Calculated properties

reaction RhCl(CO)2* → Rh(CO)2* + Cl* on Si-terminated MnP-type RhSi(011) (axes b < a < c) precovered with 7.6 CH3 per nm², periodic surface cell of 1.58 square nanometres by rev-vdW-DF2 (remark: this method missed its lab check on clean surfaces' barriers; the surface itself rearranges; the layer rearranges into a higher form than its reference, and a lower one may exist; the barrier may be too high, as the path starts above the reactants' lowest state; the search may have missed a lower arrangement of the layer) -> activation barrier from the adsorbed reactant 0.51 eV
Si0.5Ge0.5(100)-(2×1) slab whose dimer atoms each carry one H, Cl atom (in Cl3Zr; bonded to Zr; one of 3 alike) of the adsorbed product of the step Si-H* + ZrCl4 → Si-ZrCl3* + HCl, adsorbed at an areal density of 0.82/nm² by r2SCAN+rVV10 (remark: one random arrangement of the alloy; the product may have lower forms) -> bond length Cl-Zr 2.33 Å, height above the adsorbate-free surface's top heavy atom 2.3 Å